Simulation summary

the gas-phase protolysis SiClI3 + HI → SiI4 + HCl / PBE0-D3(BJ)//ωB97X-D3(BJ) / ΔH_rxn at 298 K: 8.3 kJ/mol
monoclinic zirconia, Tc atom occupying a Zr lattice site (Tc_Zr), spin state with total moment 2 μB for defect charge -1 and 1 μB for defect charge -2 / DD-r2SCAN (remark: the spin is unsure; such barriers missed their lab check, and real ones can be far lower) / ΔE_b for electron capture, q = -1 (classical, from potential energy curves along the configuration coordinate): 0.00 eV / nonradiative electron capture barrier in the Marcus approximation, charge state -1 before capture: 0.00 eV
titanium [P6_3/mmc], Ar at an interstitial site (Ar_i), Ar at its preferred site, with 6 Ti in its coordination shell / DFT (r2SCAN) (remark: rough, from a coarse k-mesh) / relaxation volume: 20.4 Å³
amorphous oxide with a metal composition of In:Ga:Zn = 3:1:1, In atom (bonded to 6 O at 2.12 to 2.34 Å), pristine structure from quench run 5 / LAK on r2SCAN geometries (remark: such values missed their lab check, which had only other elements; a learned potential made the glass) / ¹¹⁵In quadrupolar coupling constant C_Q: -109 MHz